First-principles data

* amorphous In-Ga-Zn oxide (In:Ga:Zn = 10:1:1), O atom (neighbours Ga at 1.93 Å (which has 4 O), In at 2.02 Å (5 O), In at 2.09 Å (5 O); 2.4 Å from the defect) at an O vacancy holding two H (charge 0; as two H on metals; the missing O was bonded to 2 In, 1 Ga and 1 Zn; nearest metals Ga at 2.2 Å, Zn at 2.2 Å, In at 2.2 Å, In at 2.3 Å and In at 3.6 Å): r²SCAN ΔSCF (remark: not checked against measurements; a learned potential made the glass) O 1s XPS binding energy shift vs. the mean over O atoms in the defect-free film -0.03 eV